First-principles data

Compound & Space group & System & measured & Theory & Remark & Surface energy [J/m2] \\
\hline
NiTi$_3$ & Cmcm & (001) surface plane, 8.2 Å thin film & - & vdW-DF2 & doubtful: it includes the strain energy of another functional's geometry & 1.6 \\
AlB2-type Ga$_2$Ba & P6/mmm & (11$\bar{2}$0) surface plane, 13.1 Å thin film & - & vdW-DF-cx & doubtful: it includes the strain energy of another functional's geometry & 1.0 \\
TiZrN$_2$ & I4$_1$/amd & (001) surface plane, 8.8 Å thin film & - & r2SCAN & - & 1.5 \\
Ru$_3$Sc$_3$BP$_2$ & P$\bar{6}$2m & (10$\bar{1}$0) surface plane, 11.3 Å thin film & - & PBEsol & - & 2.3 \\
TiZr$_2$Mg & P4/mmm & (110) surface plane, 6.4 Å thin film & - & HISS & doubtful: it includes the strain energy of another functional's geometry & 1.7 \\
Fe$_2$Mg & P6$_3$/mmc & (10$\bar{1}$0) surface plane, 8.3 Å thin film & - & EAM (force field) & - & 0.9 \\
AlAuTa$_2$ & I4/mmm & (100) surface plane, 5.8 Å thin film & - & r2SCAN & - & 2.4 \\
TiGeO$_4$ & P2$_1$/c & (001) surface plane, 4.9 Å thin film & - & AM05 & doubtful: it includes the strain energy of another functional's geometry & 1.0 \\
CdLi$_2$SiS$_4$ & I$\bar{4}$ & (100) surface plane, 14.0 Å thin film & - & r2SCAN+D4 & - & 0.7 \\
Sc$_2$SbSe & Pmmn & (001) surface plane, 13.8 Å thin film & - & r2SCAN & - & 1.0 \\
Al$_2$PdPt$_2$Zr$_3$Mg & Amm2 & (010) surface plane, 12.4 Å thin film & - & MACE-MPA-0 (machine-learned potential) & - & 1.8 \\
ZnSr & Pnma & (001) surface plane, 6.2 Å thin film & - & r2SCAN+D3(BJ)-ATM & - & 0.6 \\
FeCo3Pd2 & P-3m1 & (11-20) surface, 7.8 Å film & - & MACE-MPA-0 (machine-learned potential) & - & 1.8 \\
In$_3$P$_2$Sb & Cmc2$_1$ & (110) surface plane, 4.2 Å thin film & - & r2SCAN & - & 0.4 \\
ScSrAs & P4/nmm & (100) surface plane, 19.1 Å thin film & - & r2SCAN & - & 0.8 \\
NbFr$_2$Br$_6$ & Fm$\bar{3}$m & (111) surface plane, 12.4 Å thin film & - & PBEsol & - & 0.1 \\
PtTiBa & P4/nmm & (101) surface plane, 11.6 Å thin film & - & r2SCAN & - & 1.0 \\
AlInCu$_2$S$_2$Se$_2$ & C2 & (100) surface plane, 5.5 Å thin film & - & MACE-MPA-0 (machine-learned potential) & - & 0.7 \\
Pt$_4$Rh$_4$Mo & I4/mmm & (100) surface plane, 16.3 Å thin film & - & HSE06 & doubtful: it includes the strain energy of another functional's geometry & 2.5 \\
monoclinic ZrO2 & P21/c & (110) surface, 7.3 Å film & ZrO2 (monoclinic, P21/c): mean surface energy 3.4 J/m² (surface enthalpy, anhydrous surface, averaged over facets, calorimetry on nanoparticles) & rigid-ion Morse (force field) & - & 2.3 \\
GaAl2N2P & P3m1 & (11-20) surface, 6.7 Å film & - & HISS & doubtful: it includes the strain energy of another functional's geometry & 0.8 \\
Sc2IrO6 & P42/mnm & (001) surface, 4.7 Å film & - & PBEsol & - & 1.6 \\
Co$_4$Rh$_3$ & R$\bar{3}$m & (11$\bar{2}$0) surface plane, 6.5 Å thin film & - & PET-OMat-S (machine-learned potential) & - & 2.3 \\
TaHfC$_2$ & P4/nmm & (100) surface plane, 9.6 Å thin film & - & PET-OMat-S (machine-learned potential) & - & 3.1 \\
Eu2PI & R-3m & (11-20) surface, 8.5 Å film & - & HSE06 & doubtful: it includes the strain energy of another functional's geometry & 0.7 \\
CaRhSb2 & R3m & (11-20) surface, 8.5 Å film & - & PBEsol & - & 0.8 \\
ZnCd$_3$S$_2$Te$_2$ & P3m1 & (11$\bar{2}$0) surface plane, 8.5 Å thin film & - & r2SCAN+SOC & doubtful: it includes the strain energy of another functional's geometry & 0.3 \\
FeTlBr$_3$ & Pnma & (010) surface plane, 3.8 Å thin film & - & PBEsol+SOC & - & 0.0 \\
CoAuO$_2$ & R$\bar{3}$m & (11$\bar{2}$0) surface plane, 10.0 Å thin film & - & PBEsol & doubtful & 1.5 \\
Al$_3$Ni$_2$Pd & P4/mmm & (110) surface plane, 10.3 Å thin film & - & vdW-DF-cx & doubtful: it includes the strain energy of another functional's geometry & 1.8 \\
ZnAgSc$_4$ & P4/mmm & (110) surface plane, 6.9 Å thin film & - & PBEsol & - & 1.2 \\
V$_3$Ti & Cmcm & (001) surface plane, 10.5 Å thin film & - & HSEsol & doubtful: it includes the strain energy of another functional's geometry & 2.5 \\